Calculated properties

Within diffusion Monte Carlo on cohesion (with LDA's fixed nodes, against r2SCAN), Cs2BaI4 (C2) is found to have a correction by diffusion Monte Carlo to the cohesive energy of 0.06 eV per atom.
the GeAt2 (0001) surface (P-3m1) was studied in r2SCAN+rVV10, where its ionization potential equals 5.53 eV.
MgFe2Ni3Sb3 (Imm2) was studied in DFT (r2SCAN), where its formation energy equals -0.20 eV per atom.
Within DFT (r2SCAN), Ga3C (P-1) is found to have a volume of 17.8 Å³ per atom.
Within r2SCAN+rVV10, NiIn2Te4 (R-3m) is found to have a gain of a non-collinear order over the lowest collinear one of 0.0 meV per magnetic atom, a gain of a non-collinear order with the crystal held of 5.5 meV per magnetic atom, a gain of a non-coplanar order over the lowest flat or collinear one of 0.0 meV per magnetic atom, a gain of the lowest order found, collinear or not, over the try's own of 0.0 meV per magnetic atom, a net moment per magnetic atom with spins free to turn of 0.00 μB and a magnetisation with spins free to turn of 0.00 T.
Cr2Bi3 (P-3m1) was studied in r2SCAN+rVV10, where its largest atomic moment equals 3.08 μB, its magnetisation equals 0.00 T and its size of the spin polarisation at Fermi level equals 0.00 %.
Within DFT (PBEsol), CrTiNb8O7 (P4/mmm) is found to have a shear modulus of 97 GPa and a Young's modulus of 256 GPa.
Within DFT (r2SCAN), WCoB (Pnma) is found to have a shear modulus of 214.5 GPa and a Young's modulus of 536 GPa.
Within DFT (r2SCAN), Ba2Nb2O5 (Cmmm) is found to have a formation energy of -2.79 eV per atom.
Within r2SCAN+U, Rb2Li5TlCo6W4O22 (P3) is found to have a calculated least direct gap of 2.50 eV.
Within r2SCAN+rVV10, boron bismuthide (P-1) is found to have a net magnetic moment of 0.00 μB per atom.
Within DFT (r2SCAN), SrYO2 (P2_1/m) is found to have a density of 4.70 g/cm³, an energy above competing phases of 69 meV/atom, a cohesive energy of 6.00 eV/atom and a states at Fermi level of 0.08 per eV per atom.
Within DFT (r2SCAN), MnAlSi2 (P2_1/c) is found to have a formation energy of -0.20 eV per atom.
Sr3La2As4 (Cmc2_1) was studied in DFT (r2SCAN), where its net magnetic moment equals 0.00 μB per atom.
B2CO (Pm) was studied in DFT (r2SCAN), where its net magnetic moment equals 0.00 μB per atom.
Within DFT (r2SCAN), chalcopyrite-type BeSiP2 is found to have a formation energy of -0.45 eV per atom.
Within DFT (r2SCAN), YFeSi (Pnma) is found to have a density of 5.31 g/cm³, an energy above competing phases of 79 meV/atom, a cohesive energy of 5.01 eV/atom and a states at Fermi level of 0.39 per eV per atom.
HgGaF5 (C2/c) was studied in G0W0@r2SCAN, where its calculated excess of the least direct gap over the band gap by G0W0, before the exciton equals 0.11 eV.
Within r2SCAN+rVV10, BiIn3Te6 (P2_1/m) is found to have a density of 6.20 g/cm³, an energy above competing phases of 16 meV/atom and a cohesive energy of 2.92 eV/atom.
the dibarium ferrite (0 1 -1) surface (P1) was studied in DFT (r2SCAN), where its surface energy equals 0.82 J/m².
Within r2SCAN+U, Fe3AsO6 (R-3) is found to have a largest atomic moment of 3.70 μB, a magnetisation of 0.00 T and a lead of parallel spins over the best other order of -141.1 meV per magnetic atom.
Within DFT (r2SCAN), TaMnCo2 (Fm-3m) is found to have a net magnetic moment of 1.50 μB per atom.
Co3In3P4 (Im-3m) was studied in r2SCAN+rVV10, where its formation energy equals -0.16 eV per atom.
Within r2SCAN+rVV10, AcAs (Fm-3m) is found to have a calculated band gap of 0.28 eV.
BiRuF7 (Pnnm) (treated as non-magnetic) was studied in r2SCAN+rVV10, where its density equals 5.93 g/cm³, its cohesive energy equals 3.86 eV/atom and its states at Fermi level equals 1.137 per eV per atom.
ZnMnSe2 (Pmn2_1) was studied in hybrid DFT (HSE06), where its net magnetic moment equals 0.00 μB per atom.
Within DFT (r2SCAN), BaC2 (I4/mcm) is found to have a volume of 19.9 Å³ per atom.
TiNiPd6Te (I4/mmm) was studied in DFT (r2SCAN) (remark: the magnetic order is undecided), where its net magnetic moment equals 0.15 μB per atom.
Within r2SCAN+rVV10, CoMnO3(OH) (Pm) is found to have a shear modulus of 146 GPa and a Young's modulus of 358 GPa.
Within DFT (r2SCAN), Ti9SnSi2C6 (P-3m1) is found to have a volume of 12.5 Å³ per atom.
Within r2SCAN+U, by a search for non-collinear orders, Cu3FeSc3RhO9 (P3m1) is found to have a net moment with spins free to turn of 0.00 μB per formula unit.
V9InSn2 (P4/mmm) was studied in DFT (r2SCAN), where its density equals 7.18 g/cm³, its energy above competing phases equals 47 meV/atom, its cohesive energy equals 4.31 eV/atom and its states at Fermi level equals 0.68 per eV per atom.